DFT results

Compound  Symmetry  Method  Remark  Result
In₂Te₅  I4/m  GGA-PBEsol  -  theoretical smallest direct gap 0.825 eV
PbB₂SnO₆  R-3  MACE-MPA-0 (machine-learned potential)  without LO-TO splitting  highest Γ-point phonon frequency 1157 cm-1